First-principles data

r2SCAN+rVV10 run on AlN(10-10) (initially clean) + 6.5 HF(ads) per nm², 0.93 nm² slab cell (remark: from a provisional projection) finished: mean F-Al ICOHP (added F bonded to 1 Al) = -7.70 eV, mean F-Al bond order ICOBI (added F bonded to 1 Al) = 0.62
r2SCAN+rVV10 run on initially clean NiAl(110) after adsorption of 8.7 F atoms per nm², 0.92 nm² slab cell (remark: a rebuilt layer, which a real surface needn't reach; from a provisional projection) finished: mean F-Al ICOHP (added F bonded to 2 Al) = -4.58 eV, mean F-Al bond order ICOBI (added F bonded to 2 Al) = 0.36
r2SCAN+rVV10 run on Al(100) surface carrying 12.6 adsorbed fluorine atoms per nm², with no termination before adsorption, 1.27 nm² slab cell (remark: a rebuilt layer, which a real surface needn't reach; from a provisional projection) finished: mean F-Al ICOHP (added F bonded to 2 Al) = -4.84 eV, mean F-Al bond order ICOBI (added F bonded to 2 Al) = 0.36
r2SCAN+rVV10 run on initially bare α-Al2O3(0001), after adsorbing 2.9 HF per nm², 1.37 nm² cell (remark: from a provisional projection) finished: mean F-Al ICOHP (added F bonded to 1 Al) = -7.81 eV, mean F-Al bond order ICOBI (added F bonded to 1 Al) = 0.66